Calculated properties

crystal, symmetry, functional, calculated band gap [eV]
monoclinic MoGaOI4, #5, rVV10, 0.00